First-principles data

According to DFT-HSE06, Co6InSb (P4/mmm) has a net spin moment of 1.25 μB/atom.